| Crystal | Symmetry | System | Theory | Remark | Result |
|---|---|---|---|---|---|
| K2Mo3O12Re | R-3m | - | PBEsol | - | phonon-limited resistivity at 300 K 11.7 μΩ cm |
| Li3Ni7TiO11 | P1 | (1-10) surface | r²SCAN | - | surface energy 1.31 J/m2 |
| MnCu3 | P4/mmm | (103) surface | r²SCAN | - | work function 4.52 eV |
| H2IrMg | P4/mmm | - | PBEsol | - | bulk modulus 145 GPa |
| Sr4GeSiB4O14 | P-4 | - | r2SCAN, of the electrons alone, at long wavelengths | - | birefringence 0.006; refractive index 1.747 |
| CuO4TiZn | Imma | - | r²SCAN | - | energy of formation -2.08 eV/atom |
| Bi3LuO6 | P1 | - | r²SCAN | - | net moment 0.00 μB/atom |
| AlCs2ErO4 | I-4 | - | PBE0 | without LO-TO splitting | top optical phonon 801 cm-1 |
| B12Li5Si2 | R-3m | - | a learned potential, on a structure that the potential relaxed and DFT didn't | - | volume by a learned potential, on a structure that it relaxed and DFT didn't 11.85 Å³ per atom; formation energy by a learned potential, on a structure that it relaxed and DFT didn't -0.096 eV per atom; energy above rivals by a learned potential, on a structure that it relaxed and DFT didn't 144 meV per atom |
| Na3Se7Zr4 | R3 | - | r²SCAN | - | ratio of the second-greatest to the greatest of the three principal plasma energies 0.75; share of sunlight that a flat surface absorbs 62 %; transmittance of daylight through a film 200 nm thick 4 %; plasmonic quality −ε1/ε2 at 555 nm 0.00; reflectance at 555 nm 13 %; contrast of the reflectance between polarisations at 555 nm 7 points |
| Cd2Se3S | Pc | - | AMSET without the carriers' screening of phonons (r2SCAN's bands fitted to HSE06's, with spin-orbit coupling) | - | mobility of holes at 600 K by AMSET 17 cm²/(V s); peak power factor with holes at 600 K by AMSET 18.9 μW/(cm K²); Seebeck coefficient with 10¹⁹ holes per cm³ at 600 K by AMSET 443 μV/K; peak figure of merit with holes at 600 K for an assumed lattice 0.73; mobility of holes at 600 K by AMSET along the second-best axis 16 cm²/(V s); rate at which polar phonons scatter holes in the pure crystal at 600 K 188.5 per ps |
| KLaO2 | R-3m | temperature: 300 | Boltzmann equation in PET-MAD, on a structure that the potential relaxed and DFT didn't | - | mean lattice thermal conductivity at 300 K by the Boltzmann equation in a learned potential 4.49 W/(m K); lattice thermal conductivity in its best direction at 300 K by the Boltzmann equation in a learned potential 5.68 W/(m K); lattice thermal conductivity in its worst direction at 300 K by the Boltzmann equation in a learned potential 2.11 W/(m K); ratio of the best direction's lattice thermal conductivity to the worst's at 300 K by the Boltzmann equation in a learned potential 2.70; mean lattice thermal conductivity with one isotope of each element at 300 K by the Boltzmann equation in a learned potential 4.50 W/(m K); mean width of the phonons, as a share of their frequency, at 300 K by the Boltzmann equation in a learned potential 3.33 % |
| IrO12Y6 | R-3 | - | r²SCAN | - | share of the positive part of the expansion at 300 K that modes with a negative Grüneisen parameter cancel, by r2SCAN 0.00 %; mean linear thermal expansion at 300 K in the full quasi-harmonic approximation by r2SCAN 8.3 10⁻⁶/K |
| Ca5P8(010) slab | C2/m | - | r²SCAN | - | surface energy 0.72 J/m2 |
| ordered Mg0.25Cd0.75Se | P-43m | - | r2SCAN+rVV10 | - | shear modulus 15 GPa; Young's modulus 41 GPa |
| Ca3(BO3)2 | R-3c | - | HSE06 | - | calculated least direct gap 6.76 eV |